First-principles data

PbGaF<sub>5</sub> (I4/m, No. 87)
functional: r2SCAN shifted to the HSE06 gap
refractive index at 589 nm (E ⊥ c): 1.66
refractive index along the c axis at 589 nm: 1.67